Computed values

* SrFe2O6 (P-31m): r²SCAN ρ$_{calc}$ 4.388 g/cm3, avg. NN distance r$_{NN}$ 1.915 Å, a-axis length 4.879 Å, c-axis length 5.420 Å, average bond length from Fe to its 6 closest atoms 1.842 Å
* zinc mercury sulfide (Zn$_{5}$HgS$_{6}$) (No. 1): rVV10 ρ$_{calc}$ 5.117 g/cm3, avg. NN distance r$_{NN}$ 2.378 Å, a-axis length 3.903 Å, b-axis length 6.674 Å, c-axis length 9.698 Å, average bond length from Hg to its 2 closest atoms 2.463 Å
* manganese iron nickel arsenide (Mn$_{8}$Fe$_{3}$NiAs$_{4}$) (No. 215): GGA-PBEsol (remark: doubtful) ρ$_{calc}$ 8.839 g/cm3, avg. NN distance r$_{NN}$ 2.436 Å, a-axis length 5.660 Å, average bond length from Fe to its 8 closest atoms 2.447 Å, average bond length from Ni to its 8 closest atoms 2.463 Å
* Zr$_{4}$V$_{8}$W$_{4}$C$_{5}$N$_{3}$ (No. 42): r²SCAN ρ$_{calc}$ 9.151 g/cm3, avg. NN distance r$_{NN}$ 2.081 Å, a-axis length 8.841 Å, b-axis length 8.939 Å, c-axis length 14.79 Å, average bond length from N to its 6 closest atoms 2.234 Å
* Pb3Sc4O9 (R-3m): HSE ρ$_{calc}$ 7.019 g/cm3, avg. NN distance r$_{NN}$ 2.157 Å, a-axis length 5.736 Å, c-axis length 23.55 Å, average bond length from Pb to its 9 closest atoms 2.848 Å
* In5GeSeS3 (Cm): r²SCAN ρ$_{calc}$ 5.946 g/cm3, avg. NN distance r$_{NN}$ 2.750 Å, a-axis length 12.72 Å, b-axis length 5.652 Å, c-axis length 9.012 Å, interaxial angle β in the conventional cell 134.9 °
* Nb-V-Cr compound Nb$_{2}$VCr$_{21}$ (No. 12): r²SCAN ρ$_{calc}$ 7.693 g/cm3, avg. NN distance r$_{NN}$ 2.457 Å, a-axis length 12.89 Å, b-axis length 5.756 Å, c-axis length 8.154 Å, interaxial angle β in the conventional cell 108.6 °
* CuWS4 (C2/c): r²SCAN+rVV10 ρ$_{calc}$ 5.133 g/cm3, avg. NN distance r$_{NN}$ 2.235 Å, a-axis length 7.495 Å, b-axis length 15.84 Å, c-axis length 5.359 Å, interaxial angle β in the conventional cell 130.2 °
* BaAgHgGa3 (P63/mmc): GGA-PBEsol ρ$_{calc}$ 8.277 g/cm3, avg. NN distance r$_{NN}$ 2.895 Å, a-axis length 5.815 Å, c-axis length 8.975 Å, average bond length from Ag to its 6 closest atoms 2.802 Å, average bond length from Hg to its 6 closest atoms 2.802 Å
* ordered MgS$_{0.2}$Te$_{0.4}$Se$_{0.4}$ (No. 8): HSE ρ$_{calc}$ 3.344 g/cm3, avg. NN distance r$_{NN}$ 2.576 Å, a-axis length 22.42 Å, b-axis length 4.304 Å, c-axis length 6.058 Å, interaxial angle β in the conventional cell 105.7 °
* ordered CuInTe$_{1.5}$S$_{0.5}$ (No. 5): HSE ρ$_{calc}$ 5.729 g/cm3, avg. NN distance r$_{NN}$ 2.485 Å, a-axis length 13.54 Å, b-axis length 6.067 Å, c-axis length 6.073 Å, interaxial angle β in the conventional cell 116.3 °
* Cs$_{2}$TlH$_{3}$F$_{6}$ (No. 12): GGA-PBEsol ρ$_{calc}$ 3.783 g/cm3, avg. NN distance r$_{NN}$ 1.587 Å, a-axis length 7.754 Å, b-axis length 13.43 Å, c-axis length 5.622 Å, interaxial angle β in the conventional cell 118.3 °
* Mg2MoWN4 (C2/m): r²SCAN ρ$_{calc}$ 8.243 g/cm3, avg. NN distance r$_{NN}$ 2.124 Å, a-axis length 21.67 Å, b-axis length 2.913 Å, c-axis length 5.045 Å, interaxial angle β in the conventional cell 103.5 °
* Li₂TlAsSe₃S (#8): GGA-PBEsol ρ$_{calc}$ 4.943 g/cm3, avg. NN distance r$_{NN}$ 2.442 Å, a-axis length 8.089 Å, b-axis length 9.740 Å, c-axis length 6.222 Å, interaxial angle β in the conventional cell 129.6 °
* ordered Ba$_{0.5}$Sr$_{0.5}$AuAs$_{0.5}$P$_{0.5}$ (No. 20): r²SCAN ρ$_{calc}$ 7.860 g/cm3, avg. NN distance r$_{NN}$ 2.758 Å, a-axis length 6.294 Å, b-axis length 15.45 Å, c-axis length 6.297 Å, average bond length from P to its 3 closest atoms 2.464 Å
* RbSc$_{5}$Te$_{2}$Se$_{6}$ (No. 8): r²SCAN ρ$_{calc}$ 4.437 g/cm3, avg. NN distance r$_{NN}$ 2.770 Å, a-axis length 20.56 Å, b-axis length 3.975 Å, c-axis length 9.819 Å, interaxial angle β in the conventional cell 104.3 °